Simulation summary

Bi3InO7 (C2221) by r2SCAN → V_zz(In) 7.70 ×10²¹ V/m², (V_xx − V_yy)/V_zz at the In site 0.63, In NQCC (absolute value) 144 MHz, highest-frequency In NQR line 23.2 MHz
Mg2NiZn3 (R-3m) by r2SCAN → colour parameter L* 84, a* value -3, b* value 0.00, colour coordinate C* (CIELAB) 3
Cl8Ga2LiNa (I-4m2) by r2SCAN+rVV10 → V_zz(Na) 0.147 ×10²¹ V/m², (V_xx − V_yy)/V_zz at the Na site 0.00, Na NQCC (absolute value) 0.371 MHz, highest-frequency Na NQR line 0.185 MHz, V_zz(Li) -0.013 ×10²¹ V/m², (V_xx − V_yy)/V_zz at the Li site 0.00
AuSr2 (Pnma) by r2SCAN → Sr 4d partial density of states at the Fermi level per eV per Sr atom 0.83, Au 5d partial density of states at the Fermi level per eV per Au atom 0.041
Cd3SeTe2 (Cc) by r2SCAN+rVV10 → electron effective mass along an axis tilted 15 degrees from [10−1] 0.098 mₑ, electron effective mass along an axis tilted 15 degrees from [101] 0.099 mₑ, conduction-band effective mass along b 0.10 mₑ
F6MgMnZn (P-31c) by r2SCAN+U shifted to the HSE06 gap → E_onset (direct absorption, α = 1/μm) 6.44 eV, computed onset energy in excess of the band gap E_g 1.16 eV, E_onset (direct absorption, α = 10/μm) 8.39 eV, direct absorption coefficient at 589 nm 0.00 per μm, ideal PCE at 0.5 μm absorber thickness (direct transitions only) 0.0 %
CrMg2S8Ti3 (R-3m) by r2SCAN → magnetic moment 0.43 Bohr magnetons per atom
HfTi3Zn2 (P4mm) by r2SCAN → elastic constant C11 193 GPa, elastic constant C12 62.1 GPa, elastic constant C13 105 GPa, elastic constant C33 151 GPa, elastic constant C44 120 GPa, elastic constant C66 38.7 GPa
SnTeSe3 (P63mc) by r2SCAN+rVV10 → crystallographic density D_x 5.83 g/cm^3
B2 OsTi (Pm-3m) by r2SCAN → formation energy from the elements -0.81 eV per atom
Fe2O14P4Pb (P-1) by r2SCAN+U → elastic constant C11 152 GPa, elastic constant C12 53.1 GPa, elastic constant C13 50.2 GPa, elastic constant C22 188 GPa, elastic constant C23 55.4 GPa, elastic constant C33 121 GPa
AgPtSb (F-43m) by HSE06 → computed E_g^SOC 0.00 eV